[DFT-LDA] N3Nb2Zr (space group Immm), biaxially strained by +2% in the (001) plane: density of states within about 0.2 eV of the Fermi energy = 0.392 states/eV per atom
[GGA-PBE] Al3N2As (space group P3m1): density of states within about 0.2 eV of the Fermi energy = 0.178 states/eV per atom, modulus of rigidity (Hill average) = 47.18 GPa, VRH Young's modulus = 124.4 GPa, elastic stiffness coefficient c11 = 174.2 GPa, elastic stiffness coefficient c12 = 49.92 GPa, elastic stiffness coefficient c13 = 90.87 GPa
[GGA-PBEsol] C3Ge2Pb3Sn2 (space group R3m): density of states within about 0.2 eV of the Fermi energy = 0.231 states/eV per atom
[DFT-LDA] TiTaSiGe (space group Cm), +5.4% shear strain between [001] and [010]: density of states within about 0.2 eV of the Fermi energy = 0.507 states/eV per atom, average Fermi velocity = 4.298 10⁵ m/s
[GGA-PBEsol] B3Ta2Zr (space group P-3m1), constrained to the ZrTa2C3 lattice: density of states within about 0.2 eV of the Fermi energy = 0.242 states/eV per atom
[GGA-PBEsol] IrSn2 (space group Fm-3m): density of states within about 0.2 eV of the Fermi energy = 0.437 states/eV per atom, average Fermi velocity = 7.581 10⁵ m/s, direction-averaged Drude plasma frequency = 5.975 eV, orientationally averaged ρλ figure of merit = 11.36 10⁻¹⁶ Ω m²
[BLYP] Al2MoTi (space group P4/mmm): density of states within about 0.2 eV of the Fermi energy = 0.796 states/eV per atom
[r2SCAN+rVV10] Pb4C3Ge (space group R3m): density of states within about 0.2 eV of the Fermi energy = 0.180 states/eV per atom
[GGA-PBE] Al2Pd2Sm (space group I4/mmm), constrained to the SmPd2Ga2 lattice: density of states within about 0.2 eV of the Fermi energy = 1.970 states/eV per atom, electron spin polarization in an energy window around E_F = 65.88 %, maximum atom-resolved spin moment = 5.435 Bohr magnetons
[GGA-PBEsol] BAlAsSb (space group P3m1): density of states within about 0.2 eV of the Fermi energy = 0.239 states/eV per atom, average Fermi velocity = 5.601 10⁵ m/s
[GGA-PBE] MnSiW2 (space group Fm-3m) (remark: not the ground state): density of states within about 0.2 eV of the Fermi energy = 0.959 states/eV per atom, average Fermi velocity = 3.688 10⁵ m/s, electron spin polarization in an energy window around E_F = 41.77 %, maximum atom-resolved spin moment = 1.741 Bohr magnetons
[r2SCAN+rVV10] CrS2Se2Ta (space group P3m1), biaxially strained by +1.5% in the (0001) plane: density of states within about 0.2 eV of the Fermi energy = 0.554 states/eV per atom, strain energy per atom = 6.062 meV per atom, average in-plane normal stress (+ tensile, − compressive) = 3.303 GPa
[AM05+SOC] Hf3AlC (space group Pm-3m): density of states within about 0.2 eV of the Fermi energy = 0.510 states/eV per atom
[r2SCAN meta-GGA] CN3Nb3Ti (space group P4/mmm), biaxially strained by +2% in the (001) plane (remark: doubtful: the k-mesh, or the interpolation on it, may be too coarse): density of states within about 0.2 eV of the Fermi energy = 0.483 states/eV per atom
[GGA-PBE] NiTe (space group R-3m): density of states within about 0.2 eV of the Fermi energy = 0.578 states/eV per atom, average Fermi velocity = 5.811 10⁵ m/s
[SCAN] TaNbC (space group P3m1): density of states within about 0.2 eV of the Fermi energy = 0.247 states/eV per atom, average Fermi velocity = 4.027 10⁵ m/s
[MS2] 3R-niobium disulfide: density of states within about 0.2 eV of the Fermi energy = 0.851 states/eV per atom, average Fermi velocity = 2.435 10⁵ m/s
[GGA-PBE] TiSi2 (titanium disilicide) (space group Fm-3m): density of states within about 0.2 eV of the Fermi energy = 1.142 states/eV per atom, average Fermi velocity = 3.407 10⁵ m/s, maximum atom-resolved spin moment = 0.037 Bohr magnetons
[rev-vdW-DF2] Co3Pt2W5 (space group P4/mmm), constrained to the Fe5Co3Pt2 lattice: density of states within about 0.2 eV of the Fermi energy = 1.127 states/eV per atom
[revPBE] C2TaV (space group R-3m): density of states within about 0.2 eV of the Fermi energy = 0.415 states/eV per atom, average Fermi velocity = 4.828 10⁵ m/s
[GGA-PBE] N2NbTa (space group Imm2): density of states within about 0.2 eV of the Fermi energy = 0.060 states/eV per atom
[PBE+SOC] CeRu2Si2 (space group I4/mmm): density of states within about 0.2 eV of the Fermi energy = 1.200 states/eV per atom, maximum atom-resolved spin moment = 0.215 Bohr magnetons
[rev-vdW-DF2] CdPbSe2 (space group P4mm), P = 2 GPa: density of states within about 0.2 eV of the Fermi energy = 0.202 states/eV per atom, average Fermi velocity = 4.104 10⁵ m/s
[r2SCAN+rVV10] Si2WZr (space group Pmmm), P = 3 GPa: density of states within about 0.2 eV of the Fermi energy = 0.514 states/eV per atom, average Fermi velocity = 5.756 10⁵ m/s
[SCAN] MoN2Nb (space group P4/mmm), constrained to the HfNbN2 lattice: density of states within about 0.2 eV of the Fermi energy = 0.547 states/eV per atom, average Fermi velocity = 5.585 10⁵ m/s, electron spin polarization in an energy window around E_F = -7.36 %, maximum atom-resolved spin moment = 1.125 Bohr magnetons
[DFT-LDA] MoO5Sn (space group Amm2) (remark: doubtful): density of states within about 0.2 eV of the Fermi energy = 0.130 states/eV per atom
[GGA-PBEsol] Ba2IrO6Ta (space group P4/mmm), biaxially strained by +4.5% in the (001) plane: density of states within about 0.2 eV of the Fermi energy = 0.415 states/eV per atom, strain energy per atom = 60.12 meV per atom, average in-plane normal stress (+ tensile, − compressive) = 14.41 GPa
[PW91] CoPd (space group Cmmm): density of states within about 0.2 eV of the Fermi energy = 0.982 states/eV per atom, electron spin polarization in an energy window around E_F = -72.42 %, maximum atom-resolved spin moment = 1.924 Bohr magnetons [measured: CoPd (phase not stated): ordered moment 2 μB (for Co, neutron diffraction)]
[GGA-PBEsol] Co4Fe5Ni (space group R-3m) (remark: doubtful: the average over energy may be far from the value at the Fermi level itself, and can even change the other way): density of states within about 0.2 eV of the Fermi energy = 1.020 states/eV per atom, electron spin polarization in an energy window around E_F = -71.35 %
[GGA-PBE] rocksalt zirconium carbide: density of states within about 0.2 eV of the Fermi energy = 0.154 states/eV per atom, average Fermi velocity = 5.625 10⁵ m/s
[r2SCAN meta-GGA] C11b CuHf2: density of states within about 0.2 eV of the Fermi energy = 0.469 states/eV per atom, average Fermi velocity = 3.963 10⁵ m/s
[rev-vdW-DF2] C4Ta2TiV (space group P2/m): density of states within about 0.2 eV of the Fermi energy = 0.404 states/eV per atom